[HSE06+rVV10 on r2SCAN+rVV10 geometries] lone lead atom on a free-standing one-layer h-BN membrane with a 21.8° pentagon/heptagon tilt grain boundary of the B-B bonded type (remark: the same calculation in r2SCAN+rVV10 missed its lab check): adsorption energy at the most stable site, relative to the isolated atom (positive = bound) = 0.63 eV, saddle-point energy for passing through, measured from the free-atom limit = 6.84 eV, ΔE at the most stable site, relative to an adatom on the defect-free sheet = -0.12 eV, saddle-point energy for permeation through the sheet, relative to an adatom on the pristine sheet = 7.35 eV
[rev-vdW-DF2//r2SCAN+rVV10] BCl3 on the unpassivated (111) face of bixbyite-phase In2O3, non-dissociative adsorption, θ = 0.56 nm⁻² (remark: not checked against measurements; at best metastable, as a reacted form is lower in r2SCAN+rVV10): adsorbate binding energy Eb (more negative = stronger binding) = -2.16 eV
[transition-state theory with Eckart tunneling on PW6B95-D3(BJ)//ωB97X-D3(BJ)] gas-phase reaction HfCpCl3 + Si(OOH)(OSiH3)3 → Hf(OOSi(OSiH3)3)CpCl2 + HCl, second reactant: a molecular model of a hydroperoxide; surface modeled: silica (remark: not checked against measurements; another of the model's groups binds in the highest saddle, which may lie too low; overstated, as the saddle lies below the reactants): log10(k∞/cm³ molecule⁻¹ s⁻¹) at 100 °C = -15.3, log10(k∞/cm³ molecule⁻¹ s⁻¹) at 200 °C = -15.9, log10(k∞/cm³ molecule⁻¹ s⁻¹) at 300 °C = -16.2, log10(k∞/cm³ molecule⁻¹ s⁻¹) at 400 °C = -16.4
[r2SCAN meta-GGA] amorphous InGaZnO4 generated with a cooling rate of 3 K/ps, O atom (neighbours Ga at 1.88 Å (which has 4 O), In at 2.22 Å (6 O), In at 2.28 Å (5 O), In at 2.31 Å (6 O)), quenched sample no. 2, free of defects (remark: not checked against measurements; a learned potential made the glass): initial-state O 1s core-level shift (CLS) from the mean O binding energy in the defect-free film = 0.11 eV
[r2SCAN+rVV10] geminal-silanol-terminated α-quartz SiO2(0001) (9.7 OH nm⁻²), etch step (*O)2Si(OH)2 + H2O(g) + NH3(g) → (*O)Si(OH)3 + *OH + NH3(g) (H2O breaking the Si-O back bond, with NH3 as the proton's relay), 1.44 nm² slab model (remark: not checked against measurements): co-adsorption energy of the two reactant molecules (negative if bound) = -1.17 eV, E_rxn (non-interacting products minus non-interacting reactants) = 0.47 eV, ΔEr for the most favorable site identified (isolated reactants → isolated products) = 0.04 eV, energy of the adsorbed products relative to the separated reactants = -0.05 eV
[r2SCAN+rVV10] bare TiN(100) slab, bis(ethylcyclopentadienyl)ruthenium adsorbed on a full inhibitor layer of pyrrole (bound by pyrrole → C4H4N* + ½ H2; 3.9 per nm²), less one molecule per cell,, slab cell with a surface area of 1.78 nm² (remark: not checked against measurements; the adsorbed precursor has a lower state, perhaps behind a barrier; the inhibitors move aside, over an unknown barrier): adsorption energy for molecular (undissociated) adsorption, negative if favourable = -1.13 eV
[PBE0-D3(BJ) on r2SCAN+rVV10 geometries] a-Si4O5N2, reaction Si-O + HF → Si-F + H-O of one molecule with one Si-O bond, 3-bond average, typical sites (remark: the same calculation in r2SCAN+rVV10 missed its lab check on reaction energies; a learned potential made the glass; at some sites the attacked bond doesn't fully break): energy of reaction from the separated gas molecule and glass, negative when energetically favored = 0.44 eV
[scalar-relativistic PBE0] free pair of neutral thallium atoms, lowest-lying state found, measured from the free-atom dissociation limit (remark: not checked against measurements): interatomic potential energy U(r) at r = 1 Å = 415.7 eV, interatomic potential energy U(r) at r = 1.1 Å = 268.6 eV
[PBE0-D3(BJ)//ωB97X-D3(BJ)] gas-phase DEA reaction TaCl3 + e⁻ → TaCl2 + Cl⁻ (remark: not checked against measurements; a ground state's spin is unsure): thermodynamic threshold (T = 0 K) = 1.23 eV
[r2SCAN+rVV10] W native oxide, modeled as a-WO3 with 4.1 OH/nm², inhibitor layer of pyridine (bound by pyridine + H* → C5H6N*), slab cell with a surface area of 1.46 nm² (remark: this method missed its lab check on layers' densities and losses; one patch of a glass that a learned potential made; this layer may not form): reaction energy per additional molecule on increasing the coverage from 0 to 0.7 nm⁻² = -1.38 eV
[ωB97M-V//ωB97X-D3(BJ)] gas-phase dissociative electron attachment e⁻ + HNMe2 → CH2NHMe⁻ + H, parent molecule: dimethylamine (remark: not checked against measurements): thermodynamic threshold (T = 0 K) = 4.38 eV
[RPBE + harmonic transition-state theory on rescaled r2SCAN geometries and vibrations] an extra F atom in amorphous Ta36Si14N50, mean over cells, no tunneling (remark: not checked against measurements; a cell of the glass isn't fully settled; for H in metallic glasses such barriers are mostly above the measured ones; a learned potential made the glass; may be off by several orders of magnitude): log10 of the diffusion coefficient in m²/s at 25 °C = -48.9, log10 of the diffusion coefficient in m²/s at 100 °C = -40.4, log10 of the diffusion coefficient in m²/s at 400 °C = -25.3